Computed values

crystal  case  theory  remark  Si 2p3/2 binding energy (referenced to the vacuum level of the adsorbate-free surface, calibrated to one measured line) [eV]  XPS chemical shift of Si 2p3/2 from the substrate component [eV]
β-Si3N4(0001) surface with 6.0 NH2 and 6.0 NH groups per nm²  Si atom (in a molecule with no bond to the surface; bonded to H and 3 N) of intact adsorbed SiH(NMe2)3, surface coverage 0.67 nm⁻²  PBEsol ΔSCF on r2SCAN+rVV10 geometries  its lab check passed, but had no case like this  105.63  1.08
bare Si(100), with buckled dimers (p(2×2))  surface Si atom (bonded to 3 Si, and to Si of the adsorbate; 0.4 Å below the adsorbate-free surface's top heavy atom) beside reacted SiH2(NHtBu)2 (split into C8H21N2Si (on Si) and H (on Si)), coverage 0.42 per nm²  HSE06 ΔSCF on r2SCAN+rVV10 geometries  its lab check passed, but had no case like this; other products may be lower  104.43  0.14